Task: estimate the PBEsol on r2SCAN geometries result for K on Ta's site in Ta4N5 [I4/m] (rich limits set by the pure elements or spontaneous vacancies, ignoring other compounds) (remark: not checked against measurements).
Answer: defect formation energy of dissolved K, Ta-rich chemical potentials, bulk K reference 5.60 eV and defect formation energy of dissolved K, N-rich chemical potentials, bulk K reference 2.77 eV

Task: estimate the r2SCAN result for Sc on Ti's site in RuTi [Pm-3m] (remark: not checked against measurements).
Answer: Sc impurity formation energy, referenced to bulk Sc and bulk Ti 0.30 eV

Task: estimate the PBEsol on r2SCAN geometries result for germanium at the vanadium position (Ge_V) in VN [P-6m2] (Δμi ≤ 0 and vacancy E_f ≥ 0 as the only bounds on the rich limits, no limits from other compounds) (remark: not checked against measurements).
Answer: defect formation energy of dissolved Ge, V-rich chemical potentials, bulk Ge reference 5.43 eV and defect formation energy of dissolved Ge, N-rich chemical potentials, bulk Ge reference 2.67 eV

Task: estimate the optB86b-vdW on r2SCAN geometries result for Ag on Al's site in Mo3Al [Pm-3n] (rich limits set by the pure elements or spontaneous vacancies, ignoring other compounds) (remark: not checked against measurements).
Answer: defect formation energy of dissolved Ag, Mo-rich chemical potentials, bulk Ag reference 1.44 eV and defect formation energy of dissolved Ag, Al-rich chemical potentials, bulk Ag reference 2.35 eV